We ran BSE on r2SCAN on CH2O2F2·HF [#2] and found that its C K-edge linear dichroism is 30.50 Mb and its BSE depth of the lowest-energy C K-edge XAS peak below the CBM is 5.1 eV.